Simulation summary

| crystal | symmetry | system | theory | remark | result |
|---|---|---|---|---|---|
| CsY10C4I18 | P-1 | - | r²SCAN+rVV10 | - | convex hull distance ΔE_hull 0.0 meV atom⁻¹; E_coh 4.53 eV/atom; mass per unit volume 5.00 g/cc; ΔHf (incl. SOC) -1.452 eV/atom |
| Ag3Sn2Si3P6 | I-43m | P vacancy | DD-RSH-CAM | - | trap level Et − Ev (-/0) 0.02 eV; trap depth Ec − Et (-/0) 0.38 eV |
| Pb2UCl8 | C2/m | - | r²SCAN+rVV10 | - | mn* at 8° to the bc-plane normal 8.8 m0; electron effective mass along [010] 15 m0; conduction-band effective mass at 8° from the c axis 32 m0 |
| brownmillerite Ca2Al2O5 | - | point defect Cr_Al, lattice site 4a (0 0 0.49), growth environment most favourable for its incorporation | r²SCAN with HSE06 band edges | further charges may be stable | formation energy ΔEf with the Fermi level at the center of the bandgap 0.07 eV |
| PdAg14Au | Amm2 | - | r²SCAN | - | principal EFG component Vzz at the Au site -7.99 ×10²¹ V/m²; electric field gradient asymmetry η at the gold nucleus 0.01; magnitude of e²qQ/h at the Au site 106 MHz; maximum gold nuclear quadrupole resonance (NQR) frequency 52.8 MHz |
| diamond-cubic Ge | Fd-3m | vacancy of Ge next to a vacancy of Ge | HSE06 | - | binding energy of the complex (positive means attraction) for Fermi level in the middle of the gap 1.36 eV; binding energy of the complex (positive means attraction) for Fermi level at the conduction band minimum 0.60 eV |
| amorphous Ge33.33O66.67 | - | point defect C_i, site-averaged | HSE06 | this method missed its lab check; a learned potential made the glass | unrelaxed charge transition level from E_VBM, +1 → 0 in the +1 geometry 3.44 eV; E_CBM − ε_vert(+1→0) 1.77 eV; unrelaxed charge transition level from E_VBM, 0 → +1 in the 0 geometry 0.99 eV; E_CBM − ε_vert(0→+1) 4.24 eV |
| CsV4S8 | C2 | - | r²SCAN | - | effective density of states at the valence band edge at 300 K 2.6e+19 cm^-3; energy offset ΔE to the next same-spin valence band 0.11 eV; magnitude of the VBM offset between spin channels 0.08 eV |